Relaxed structures from a DFT study of these cases:
- W on Ga's site with added H near the interface of amorphous SiO2 on β-Ga2O3(-201)
- W on Ga's site near the interface of amorphous SiO2 on β-Ga2O3(-201)

They can include metastable forms and reference structures, such as a clean host or a free molecule. Learned potentials proposed many of the starting structures, and made any amorphous part.

A periodic cell (Ga59HO156Si33W), relaxed in HSE06:
250
Lattice="10.5862 0 0 0.3246 10.5813 0 0 0 27.0751" pbc="T T T"
Ga 4.132 6.835 0.315
Ga 8.015 0.58 0.383
Ga 10.283 2.886 0.662
Ga 1.779 4.762 0.689
O 9.798 1.105 0.843
O 3.533 5.163 0.826
O 5.85 7.166 0.926
O 8.074 9.387 0.915
O 1.452 3.023 1.102
O 8.994 6.524 1.059
O 2.081 0.322 1.214
Ga 6.407 8.827 1.347
O 10.784 8.877 1.272
O 6.96 1.63 1.411
O 3.062 7.997 1.386
O 4.141 2.371 1.482
O 6.319 4.464 1.475
O 5.164 10.099 1.526
O 9.091 3.851 1.594
O 0.861 5.974 1.696
Ga 4.581 4.08 2.214
Ga 0.177 0.07 2.28
Ga 5.34 1.202 2.338
Ga 7.461 3.217 2.31
Ga 6.608 6.09 2.345
Ga 9.062 8.455 2.291
Ga 2.498 2.09 2.399
Ga 1.513 7.539 2.432
Ga 3.555 9.598 2.417
Ga 9.713 5.458 2.545
O 7.232 7.99 2.99
O 0.81 1.524 3.295
O 1.739 9.303 3.329
O 9.556 10.046 3.266
O 3.51 0.728 3.447
O 2.996 3.681 3.377
O 5.099 5.67 3.388
O 10.067 7.278 3.425
O 5.805 2.854 3.46
O 7.98 5.314 3.464
O 6.398 0.08 3.637
O 8.555 2.253 3.654
O 0.158 4.37 3.731
O 4.574 8.524 3.677
O 2.356 6.53 3.791
Ga 8.062 0.585 4.183
Ga 10.248 2.673 4.19
Ga 1.869 4.815 4.223
Ga 4.078 6.863 4.275
Ga 6.225 9.032 4.27
Ga 1.59 9.392 5.228
Ga 3.464 0.892 5.292
Ga 5.641 3.039 5.273
Ga 7.816 5.193 5.307
Ga 9.982 7.299 5.294
O 3.268 9.798 5.839
O 5.142 1.362 5.862
O 7.328 3.516 5.857
O 9.506 5.629 5.886
O 1.077 7.744 5.853
O 2.307 2.103 6.043
O 8.784 8.475 6.032
O 0.414 10.58 5.999
O 7.929 0.666 6.059
O 10.125 2.78 6.059
O 4.495 4.232 6.075
O 1.728 4.899 6.086
O 6.638 6.376 6.064
O 3.912 7.005 6.12
O 6.074 9.119 6.093
Ga 0.731 1.527 7.033
Ga 6.149 0.319 7.127
Ga 8.338 2.433 7.088
Ga 2.94 3.644 7.064
Ga 10.541 4.528 7.1
Ga 5.105 5.754 7.119
Ga 2.126 6.644 7.088
Ga 7.255 7.889 7.124
Ga 4.285 8.757 7.128
Ga 9.441 10.014 7.057
O 9.533 1.182 8.088
O 6.796 1.852 8.13
O 1.167 3.263 8.075
O 8.979 3.952 8.131
O 3.322 5.397 8.117
O 0.574 6.067 8.111
O 5.511 7.519 8.137
O 2.725 8.176 8.108
O 7.657 9.628 8.118
O 4.891 10.322 8.085
O 1.732 0.456 8.273
O 3.966 2.598 8.326
O 6.142 4.684 8.349
O 10.466 8.93 8.278
O 8.284 6.806 8.356
Ga 3.407 0.935 8.865
Ga 7.816 5.126 8.94
Ga 9.987 7.255 8.852
Ga 1.57 9.371 8.867
Ga 5.639 3.018 8.966
Ga 9.372 1.298 9.949
Ga 1.078 3.305 9.924
Ga 3.193 5.507 9.969
Ga 5.372 7.595 10.005
Ga 7.504 9.737 9.994
O 9.213 10.189 10.449
O 0.484 1.694 10.532
O 2.713 3.832 10.548
O 4.886 5.908 10.503
O 7.043 8.054 10.606
O 6.01 0.359 10.697
O 3.201 1.097 10.688
O 10.5 4.481 10.701
O 9.933 7.313 10.711
O 4.222 8.839 10.662
O 1.426 9.427 10.715
O 5.559 3.16 10.831
O 7.684 5.17 10.823
O 2.106 6.729 10.809
O 8.245 2.399 10.924
Ga 0.548 6.056 11.649
Ga 10.321 9.162 11.624
Ga 8.978 3.931 11.74
Ga 4.734 10.422 11.65
Ga 5.812 4.837 11.826
Ga 2.748 8.333 11.794
Ga 1.514 0.689 11.853
Ga 6.549 1.8 11.918
Ga 3.626 2.809 11.909
W 8.144 6.96 12.034
O 8.728 8.566 12.539
O 9.41 5.661 12.62
O 6.369 6.506 12.643
O 10.446 0.133 12.669
O 4.757 1.52 12.72
O 3.058 10.057 12.677
O 4.234 4.401 12.82
O 0.762 7.918 12.846
O 2.029 2.267 12.899
O 1.516 5.1 12.977
O 3.762 7.302 13.041
O 6.907 3.732 13.138
O 7.441 0.821 13.194
O 9.764 2.925 13.207
O 5.663 9.499 13.156
H 6.547 9.884 13.326
Ga 9.15 1.17 13.378
Ga 3.162 5.689 13.564
Ga 0.873 3.495 13.668
Ga 5.445 7.791 13.926
Ga 3.863 0.586 14.418
Si 8.156 6.816 14.506
Si 0.47 7.937 14.458
Si 6.947 3.943 14.77
O 7.044 7.867 14.881
O 1.514 6.859 15.046
O 9.631 7.373 14.979
O 0.828 9.421 15.004
O 7.824 5.285 15.063
O 0.736 4.138 15.383
O 9.264 0.594 15.489
O 7.563 2.6 15.479
O 5.466 4.086 15.49
O 4.53 7.447 15.486
O 3.088 5.203 15.609
Si 1.424 5.482 15.892
Si 0.462 10.547 16.087
O 1.137 1.236 16.275
Si 8.027 1.339 16.357
Si 4.147 4.191 16.398
O 3.214 2.875 16.458
O 6.839 0.389 16.912
Si 4.674 8.142 16.884
O 3.731 9.478 16.985
Si 2.061 2.123 17.311
O 0.833 5.886 17.319
O 6.194 8.575 17.278
O 0.379 9.761 17.47
O 8.858 1.802 17.652
O 4.435 4.668 17.918
O 4.114 7.218 18.11
Si 6.645 9.895 18.058
O 7.967 4.176 18.195
O 2.908 1.196 18.296
O 1.216 3.079 18.307
Si 3.697 10.257 18.405
Si 10.678 6.319 18.689
O 9.056 6.455 18.666
Si 8.387 2.765 18.846
Si 4.794 5.97 18.848
O 6.393 6.196 18.832
Si 0.885 9.31 18.942
O 5.27 10.318 18.875
Si 7.812 5.512 19.1
O 0.672 7.734 19.145
O 7.871 9.593 19.085
O 2.45 9.591 19.232
O 7.061 2.167 19.562
Si 0.553 3.552 19.72
O 0.466 5.162 19.739
O 9.659 2.905 19.825
O 10.436 10.13 19.878
Si 8.902 9.814 20.321
O 4.25 5.881 20.366
O 7.831 5.035 20.644
Si 6.912 1.584 21.077
O 1.332 3.165 21.056
O 8.037 0.456 21.201
O 5.455 0.941 21.315
O 9.045 8.553 21.329
O 3.312 10.297 21.726
Si 7.266 4.394 22.024
Si 4.358 5.6 21.971
O 3.463 2.326 22.123
O 7.313 2.781 22.072
Si 4.092 0.863 22.173
O 5.7 4.734 22.198
Si 2.279 3.378 22.341
O 2.996 4.823 22.396
O 0.875 8.8 22.506
Si 9.819 8.654 22.761
Si 2.147 9.794 22.802
O 4.51 6.897 22.927
O 8.247 4.947 23.167
O 1.162 0.602 23.262
O 9.285 9.992 23.511
O 9.348 7.339 23.575
O 4.479 0.588 23.715
O 1.429 3.102 23.717
O 3.037 9.217 24.015
Si 8.277 6.239 24.135
O 6.751 6.699 24.252
Si 0.91 1.713 24.382
Si 5.235 7.224 24.371
O 5.522 8.816 24.579
Si 4.379 9.922 24.631
O 9.925 1.587 24.751
Si 8.999 0.229 24.9
O 8.723 5.801 25.605
O 4.32 6.73 25.587
O 7.683 0.708 25.667
O 1.68 1.399 25.785
O 9.928 9.688 25.922
O 4.08 10.45 26.13
O 0.238 7.218 26.309
O 1.802 9.36 26.33
Si 2.257 0.152 26.662
O 10.718 4.627 26.717
Si 0.374 8.766 26.699
Si 9.797 6.028 26.768

A periodic cell (Ga59HO156Si33W, charge -1, net moment 3 μB), relaxed in HSE06:
250
Lattice="10.5862 0 0 0.3246 10.5813 0 0 0 27.0751" pbc="T T T"
Ga 4.118 6.858 0.309
Ga 8.006 0.614 0.373
Ga 10.275 2.905 0.657
Ga 1.773 4.781 0.682
O 9.794 1.121 0.824
O 3.528 5.182 0.809
O 5.84 7.2 0.893
O 8.06 9.418 0.889
O 8.983 6.543 1.041
O 1.449 3.038 1.085
O 2.085 0.332 1.198
Ga 6.391 8.862 1.332
O 10.773 8.889 1.259
O 6.949 1.67 1.391
O 3.05 8.02 1.376
O 4.132 2.403 1.472
O 6.31 4.498 1.455
O 5.149 10.134 1.518
O 9.084 3.882 1.575
O 0.847 5.999 1.674
Ga 4.574 4.112 2.206
Ga 0.164 0.097 2.283
Ga 5.331 1.237 2.332
Ga 7.453 3.257 2.3
Ga 6.597 6.125 2.325
Ga 9.043 8.488 2.28
Ga 2.49 2.124 2.397
Ga 1.495 7.565 2.425
Ga 3.54 9.63 2.417
Ga 9.702 5.486 2.539
O 7.216 8.022 2.964
O 0.798 1.559 3.287
O 1.718 9.339 3.32
O 9.536 10.078 3.254
O 3.491 0.77 3.446
O 5.796 2.898 3.447
O 2.984 3.715 3.372
O 7.965 5.341 3.448
O 5.081 5.71 3.363
O 10.054 7.306 3.41
O 6.381 0.121 3.625
O 8.545 2.292 3.643
O 0.144 4.399 3.725
O 4.557 8.563 3.67
O 2.336 6.559 3.783
Ga 8.047 0.624 4.178
Ga 10.237 2.703 4.201
Ga 1.854 4.843 4.226
Ga 4.061 6.899 4.261
Ga 6.215 9.067 4.261
Ga 1.554 9.45 5.223
Ga 3.422 0.959 5.291
Ga 5.617 3.099 5.259
Ga 7.796 5.241 5.295
Ga 9.957 7.346 5.281
O 3.232 9.862 5.837
O 5.105 1.428 5.857
O 7.303 3.569 5.861
O 9.482 5.678 5.891
O 1.049 7.797 5.854
O 0.064 0.063 6.011
O 6.613 6.43 6.043
O 8.763 8.526 6.026
O 7.905 0.735 6.051
O 2.271 2.158 6.082
O 10.103 2.833 6.071
O 4.463 4.283 6.065
O 1.694 4.941 6.088
O 3.875 7.057 6.104
O 6.044 9.183 6.085
Ga 9.418 10.072 7.05
Ga 6.117 0.383 7.099
Ga 0.696 1.585 7.078
Ga 8.314 2.484 7.09
Ga 2.91 3.701 7.082
Ga 10.521 4.573 7.099
Ga 5.081 5.805 7.097
Ga 2.102 6.701 7.075
Ga 7.23 7.942 7.106
Ga 4.251 8.822 7.105
O 9.504 1.246 8.108
O 1.113 3.341 8.14
O 3.291 5.445 8.092
O 0.561 6.108 8.129
O 5.47 7.575 8.093
O 2.703 8.23 8.118
O 7.646 9.709 8.075
O 4.868 10.382 8.091
O 6.772 1.9 8.151
O 8.969 3.99 8.161
O 1.698 0.51 8.317
O 6.118 4.735 8.34
O 10.441 8.994 8.291
O 3.931 2.665 8.354
O 8.259 6.851 8.351
Ga 9.968 7.31 8.827
Ga 3.38 0.995 8.882
Ga 7.795 5.162 8.938
Ga 1.545 9.418 8.9
Ga 5.611 3.076 8.975
Ga 3.135 5.56 9.931
Ga 5.266 7.684 9.937
Ga 7.471 9.909 9.916
Ga 9.329 1.408 9.968
Ga 0.947 3.457 9.999
O 4.825 5.983 10.432
O 6.962 8.207 10.418
O 9.17 10.294 10.469
O 0.428 1.808 10.582
O 2.62 3.927 10.587
O 5.97 0.46 10.704
O 3.176 1.171 10.714
O 9.941 7.386 10.695
O 4.181 8.94 10.659
O 7.627 5.2 10.824
O 2.095 6.818 10.778
O 1.391 9.502 10.764
O 5.496 3.235 10.853
O 10.383 4.607 10.94
O 8.214 2.47 11.021
Ga 0.572 6.2 11.666
W 8.04 7.147 11.702
Ga 10.261 9.245 11.673
Ga 4.731 10.483 11.677
Ga 1.505 0.756 11.847
Ga 5.738 4.939 11.784
Ga 2.744 8.404 11.81
Ga 3.605 2.866 11.905
Ga 8.797 4.043 11.941
Ga 6.523 1.866 11.955
O 6.29 6.571 12.497
O 8.774 8.586 12.59
O 10.463 0.192 12.717
O 3.063 10.13 12.706
O 4.741 1.567 12.752
O 4.207 4.466 12.838
O 2.015 2.328 12.908
O 0.776 7.859 12.865
O 1.468 5.188 13.009
O 8.963 5.827 13.003
O 3.746 7.386 13.037
O 7.429 0.823 13.189
O 6.939 3.71 13.182
O 5.723 9.502 13.184
Ga 9.127 1.227 13.326
O 9.722 2.994 13.304
H 6.606 9.919 13.3
Ga 3.145 5.783 13.555
Ga 0.864 3.548 13.663
Ga 5.625 7.722 13.828
Ga 3.846 0.541 14.421
Si 8.435 6.4 14.519
Si 0.553 7.832 14.482
O 7.311 7.491 14.64
Si 6.977 3.788 14.83
O 0.85 9.332 15.002
O 1.697 6.842 15.076
O 9.81 7.116 15.064
O 7.959 5.01 15.254
O 0.791 4.154 15.399
O 4.732 7.341 15.393
O 9.272 0.45 15.547
O 7.54 2.409 15.493
O 5.498 3.955 15.528
O 3.168 5.152 15.718
Si 1.527 5.46 15.934
Si 0.472 10.435 16.1
O 1.146 1.125 16.306
Si 8.046 1.191 16.389
Si 4.185 4.08 16.441
O 3.227 2.783 16.477
Si 4.781 8.007 16.807
O 6.85 0.261 16.944
O 3.82 9.331 16.938
O 6.3 8.434 17.226
Si 2.1 1.994 17.322
O 0.914 5.878 17.349
O 0.424 9.608 17.469
O 8.859 1.689 17.685
O 4.512 4.512 17.974
O 4.189 7.067 18.007
Si 6.695 9.74 18.061
O 8.023 4.097 18.197
O 2.978 1.044 18.261
O 1.259 2.936 18.337
Si 3.753 10.098 18.364
Si 10.72 6.241 18.712
O 9.099 6.38 18.668
Si 4.848 5.863 18.833
O 6.443 6.111 18.849
Si 8.404 2.681 18.855
O 5.311 10.119 18.88
Si 0.927 9.201 18.952
Si 7.864 5.429 19.104
O 7.924 9.472 19.088
O 0.692 7.641 19.238
O 2.505 9.447 19.197
O 7.057 2.129 19.57
Si 0.574 3.44 19.724
O 0.488 5.049 19.726
O 9.678 2.801 19.835
O 10.489 10.062 19.872
O 4.275 5.853 20.343
Si 8.951 9.75 20.314
O 7.888 4.951 20.648
Si 6.93 1.524 21.076
O 1.348 3.077 21.067
O 8.077 0.412 21.16
O 5.483 0.856 21.31
O 9.074 8.506 21.339
O 3.319 10.25 21.713
Si 4.383 5.561 21.948
Si 7.292 4.333 22.026
O 3.508 2.283 22.09
O 7.319 2.716 22.084
Si 4.109 0.808 22.158
O 5.726 4.693 22.167
Si 2.316 3.324 22.329
O 3.022 4.774 22.359
O 0.882 8.765 22.524
Si 9.827 8.621 22.779
Si 2.158 9.757 22.803
O 4.52 6.855 22.906
O 1.188 0.574 23.249
O 8.257 4.898 23.176
O 9.284 9.969 23.504
O 9.346 7.302 23.578
O 4.479 0.553 23.706
O 1.477 3.067 23.709
O 3.051 9.175 24.007
Si 8.275 6.2 24.138
O 6.747 6.653 24.227
Si 0.934 1.686 24.373
Si 5.236 7.192 24.357
O 5.539 8.785 24.546
Si 4.389 9.885 24.626
O 9.944 1.573 24.71
Si 9.004 0.228 24.887
O 7.691 0.725 25.642
O 8.711 5.779 25.61
O 4.311 6.722 25.57
O 1.705 1.377 25.768
O 9.934 9.695 25.906
O 4.09 10.412 26.12
O 10.806 7.229 26.282
O 1.801 9.351 26.314
Si 2.268 0.134 26.66
O 10.723 4.641 26.697
Si 0.37 8.769 26.694
Si 9.794 6.033 26.767
